First-principles data

When rhombohedral K3TaSeTe3 [R3m] is calculated with DFT-r2SCAN, the harmonic mean of the directional hole effective masses is 0.714 m₀.
When BaSr2CoSi2O8 [P-3m1] is calculated with DFT-r2SCAN, the formation enthalpy is -2.97 eV atom⁻¹.
When orthorhombic Ga3AlNP3 [Pmm2] is calculated with evGW@r2SCAN, the calculated electronic band gap is 1.80 eV.
We ran DFT-r2SCAN on AgCu6Si [P-6m2] and found that its density is 8.743 g/cm3, its mean distance to the closest neighbouring atom is 2.544 Å, its a-axis length is 5.180 Å, its unit cell dimension c is 4.227 Å and its average nearest-neighbor distance at the 12-coordinate Ag site is 2.605 Å.